Computed values

Within r2SCAN, ZnMoN2 (No. 194) is found to have a volume per atom of 9.8 A^3/atom.